DFT results

r2SCAN with spin–orbit coupling predicts that Cs<sub>2</sub>PdSb<sub>2</sub> in Cmcm (remark: The undoped crystal's own electrons and holes change the coefficient by 10 μV/K or more up to 10¹⁹ per cm³ at 900 K, and the second set's often at heavier doping and lower temperature too. Those values, of which some even have their sign reversed, hang on the gap, and on giving electrons and holes the same relaxation time. HSE06 gives these bands a gap of 1.23 eV) has an intrinsic Seebeck coefficient along the a axis at 600 K of -692 μV/K, an intrinsic Seebeck coefficient along the a axis at 900 K of -541 μV/K, an intrinsic Seebeck coefficient along the b axis at 600 K of -339 μV/K, an intrinsic Seebeck coefficient along the b axis at 900 K of -206 μV/K, a Seebeck coefficient S<sub>c</sub> of the undoped material at 600 K of -93 μV/K and a Seebeck coefficient S<sub>c</sub> of the undoped material at 900 K of -123 μV/K.

r2SCAN with spin–orbit coupling predicts that SrAg<sub>2</sub>SnSe<sub>4</sub> in I222 (remark: The undoped crystal's own electrons and holes change the coefficient by 10 μV/K or more up to 10¹⁸ per cm³ at 300 K, up to 10¹⁹ at 600 K and up to 10¹⁹ at 900 K, and the second set's often at heavier doping and lower temperature too. Those values hang on the gap, and on giving electrons and holes the same relaxation time. r2SCAN usually makes a gap too narrow. HSE06 gives these bands a gap of 0.62 eV) has an intrinsic Seebeck coefficient along the a axis at 300 K of -108 μV/K, an intrinsic Seebeck coefficient along the a axis at 600 K of -70 μV/K, an intrinsic Seebeck coefficient along the a axis at 900 K of -39 μV/K, an intrinsic Seebeck coefficient along the b axis at 300 K of 78 μV/K, an intrinsic Seebeck coefficient along the b axis at 600 K of 78 μV/K and an intrinsic Seebeck coefficient along the b axis at 900 K of 101 μV/K.

r2SCAN with spin–orbit coupling predicts that HgZn2Se3 in Cc (remark: The undoped crystal's own electrons and holes change the coefficient by 10 μV/K or more up to 10¹⁸ per cm³ at 900 K, and the second set's often at heavier doping and lower temperature too. Those values hang on the gap, and on giving electrons and holes the same relaxation time. r2SCAN usually makes a gap too narrow. HSE06 gives these bands a gap of 1.32 eV) has an undoped Seebeck coefficient at 600 K of -517 μV/K and an undoped Seebeck coefficient at 900 K of -338 μV/K.

r2SCAN with spin–orbit coupling predicts that ScInS<sub>2</sub> in R3m (remark: The undoped crystal's own electrons and holes change the coefficient by 10 μV/K or more up to 10¹⁸ per cm³ at 600 K and up to 10¹⁹ at 900 K, and the second set's often at heavier doping and lower temperature too. Those values hang on the gap, and on giving electrons and holes the same relaxation time. r2SCAN usually makes a gap too narrow. HSE06 gives these bands a gap of 0.88 eV) has an undoped Seebeck coefficient at 300 K of 31 μV/K, an undoped Seebeck coefficient at 600 K of 21 μV/K and an undoped Seebeck coefficient at 900 K of 32 μV/K.

HSE06 with spin–orbit coupling predicts that B2 TiOs in Pm-3m has an undoped Seebeck coefficient at 300 K of -1 μV/K, an undoped Seebeck coefficient at 600 K of -1 μV/K and an undoped Seebeck coefficient at 900 K of 1 μV/K.

HSE06 with spin–orbit coupling predicts that SrIrP in P2<sub>1</sub>3 has an undoped Seebeck coefficient at 300 K of 4 μV/K, an undoped Seebeck coefficient at 600 K of 8 μV/K and an undoped Seebeck coefficient at 900 K of 11 μV/K.

r2SCAN with spin–orbit coupling gives AgHg2InTe4 in I-42m (remark: The undoped crystal's own electrons and holes change the coefficient by 10 μV/K or more up to 10¹⁹ per cm³ at 300 K, up to 10¹⁹ at 600 K and up to 10²⁰ at 900 K, and the second set's often at heavier doping and lower temperature too. Those values, of which some even have their sign reversed, hang on the gap, and on giving electrons and holes the same relaxation time. r2SCAN usually makes a gap too narrow. HSE06 gives these bands a gap of 0.25 eV) an intrinsic Seebeck coefficient along the a axis at 300 K of -73 μV/K, an intrinsic Seebeck coefficient along the a axis at 600 K of -65 μV/K, an intrinsic Seebeck coefficient along the a axis at 900 K of -59 μV/K, a Seebeck coefficient S<sub>c</sub> of the undoped material at 300 K of -70 μV/K, a Seebeck coefficient S<sub>c</sub> of the undoped material at 600 K of -62 μV/K and a Seebeck coefficient S<sub>c</sub> of the undoped material at 900 K of -54 μV/K.

HSE06 with spin–orbit coupling gives Cd<sub>5</sub>ZnO<sub>6</sub> in C2/m an undoped Seebeck coefficient at 600 K of -574 μV/K and an undoped Seebeck coefficient at 900 K of -367 μV/K.

r2SCAN with spin–orbit coupling predicts that Sr<sub>5</sub>Te<sub>4</sub>S in I4/mmm has an intrinsic Seebeck coefficient along the a axis at 900 K of -260 μV/K and a Seebeck coefficient S<sub>c</sub> of the undoped material at 900 K of -873 μV/K.

r2SCAN with spin–orbit coupling predicts that Sr<sub>2</sub>PdF<sub>6</sub> in Cmce (remark: The holes are so heavy that they may hop rather than move in bands, which the calculation assumes) has an undoped Seebeck coefficient at 900 K of -216 μV/K.

r2SCAN with spin–orbit coupling predicts that Cs2PSe5 in P-1 has an undoped Seebeck coefficient at 900 K of -562 μV/K.

HSE06 with spin–orbit coupling gives BaTiSe3 in P63/mmc an undoped Seebeck coefficient at 300 K of -58 μV/K, an undoped Seebeck coefficient at 600 K of -34 μV/K and an undoped Seebeck coefficient at 900 K of -11 μV/K.